With r2SCAN meta-GGA, we obtain for an In atom (bonded to 5 O; to 6 O without the defect; 2.35 Å from the defect) at an O vacancy (charge +2; the missing O was bonded to 1 In and 2 Ga; nearest metals Ga at 1.6 Å, Ga at 2.1 Å, In at 2.3 Å, In at 3.3 Å and Zn at 3.6 Å) in melt-quenched amorphous InGaZnO₄ (quench rate 270 K/ps) (remark: such values missed their lab check, which had only other elements; a learned potential made the glass; includes a lasting rearrangement of the glass) a ¹¹⁵In C_Q of 160 MHz and a quadrupolar asymmetry parameter η_Q of 0.40.
Calculations on an In atom (bonded to 6 O; 3.76 Å from the defect) at interstitial H (charge +1; as a hydroxyl; nearest metals Zn at 2.5 Å, Ga at 2.5 Å, In at 2.6 Å, Ga at 2.7 Å and In at 2.8 Å) in amorphous 2:1:1 indium-gallium-zinc oxide with HSE06 on r2SCAN geometries (remark: such values missed their lab check, which had only other elements; a learned potential made the glass) yield a ¹¹⁵In C_Q of -116 MHz.
Calculations on an In atom (bonded to 5 O at 2.05 to 2.20 Å) in amorphous 3:1:1 indium-gallium-zinc oxide (defect-free, quenched sample 2) with r2SCAN meta-GGA (remark: such values missed their lab check, which had only other elements; a learned potential made the glass) yield a ¹¹⁵In C_Q of -157 MHz and a quadrupolar asymmetry parameter η_Q of 0.58.
Calculations on an In atom (bonded to 5 O; 2.33 Å from the defect) at an O vacancy holding one H (charge -1; as H on metal; the missing O was bonded to 3 In; nearest metals In at 1.4 Å, In at 1.9 Å, In at 2.3 Å, In at 3.1 Å and In at 3.8 Å) in In₂O₃ with an amorphous structure with LAK on r2SCAN geometries (remark: such values missed their lab check, which had only other elements; a learned potential made the glass; metals trap two of the electrons, and in HSE06 such forms are almost never as stable as charge +1) yield a ¹¹⁵In C_Q of -227 MHz.
With r2SCAN meta-GGA, we obtain for an In atom (bonded to 4 O and 1 H; to 5 O without the defect; 1.83 Å from the defect) at interstitial H (charge -1; as H on metal; nearest metals Ga at 1.8 Å, In at 1.8 Å, Zn at 2.9 Å, In at 3.0 Å and In at 3.3 Å) in amorphous 3:1:2 indium-gallium-zinc oxide (remark: such values missed their lab check, which had only other elements; a learned potential made the glass; usually not the lowest form at this charge) a ¹¹⁵In C_Q of -264 MHz and a quadrupolar asymmetry parameter η_Q of 0.34.
Calculations on an In atom (bonded to 5 O at 2.09 to 2.27 Å) in amorphous ternary oxide containing indium and gallium in a mole ratio of 3 to 1 (defect-free, quenched sample 1) with r2SCAN meta-GGA (remark: such values missed their lab check, which had only other elements; a learned potential made the glass) yield a ¹¹⁵In C_Q of -179 MHz and a quadrupolar asymmetry parameter η_Q of 0.88.
Calculations on an In atom (bonded to 5 O; 2.68 Å from the defect) at interstitial H (charge -1; as a hydroxyl; nearest metals Zn at 2.6 Å, In at 2.7 Å, In at 2.7 Å, Zn at 2.9 Å and In at 2.9 Å) in amorphous In-Ga-Zn oxide (In:Ga:Zn = 2:1:2) with LAK on r2SCAN geometries (remark: such values missed their lab check, which had only other elements; a learned potential made the glass; it may ionize in a larger cell; metals trap two of the electrons, and in HSE06 such forms are almost never as stable as charge +1) yield a ¹¹⁵In C_Q of 265 MHz.
With HSE06 on r2SCAN geometries, we obtain for an In atom (bonded to 5 O; 3.65 Å from the defect) at an O vacancy (charge 0; the missing O was bonded to 3 In; nearest metals In at 1.8 Å, In at 2.3 Å, In at 2.3 Å, In at 3.1 Å and In at 3.6 Å) in amorphous 10:1:1 indium-gallium-zinc oxide (remark: such values missed their lab check, which had only other elements; a learned potential made the glass; it may ionize in a larger cell) a ¹¹⁵In C_Q of -135 MHz.
Calculations on an In atom (bonded to 5 O at 2.07 to 2.27 Å) in amorphous 1:1:2 indium-gallium-zinc oxide (defect-free, quenched sample 5) with r2SCAN with semicore states (remark: such values missed their lab check, which had only other elements; a learned potential made the glass) yield a ¹¹⁵In C_Q of -206 MHz.
With r2SCAN meta-GGA, we obtain for an In atom (bonded to 6 O; 3.75 Å from the defect) at interstitial H (charge +1; as a hydroxyl; nearest metals Ga at 2.4 Å, Zn at 2.8 Å, In at 2.8 Å, In at 3.4 Å and In at 3.5 Å) in amorphous In-Ga-Zn oxide (In:Ga:Zn = 2:3:1) (remark: such values missed their lab check, which had only other elements; a learned potential made the glass) a ¹¹⁵In C_Q of -308 MHz and a quadrupolar asymmetry parameter η_Q of 0.20.
Calculations on an In atom (bonded to 5 O; 2.07 Å from the defect) at an O vacancy (charge +2; the missing O was bonded to 1 In and 3 Zn; nearest metals Zn at 1.9 Å, In at 2.1 Å, Zn at 2.2 Å, Zn at 3.1 Å and Zn at 3.2 Å) in amorphous ternary oxide containing indium and zinc in a mole ratio of 1 to 1 with LAK on r2SCAN geometries (remark: such values missed their lab check, which had only other elements; a learned potential made the glass) yield a ¹¹⁵In C_Q of -317 MHz.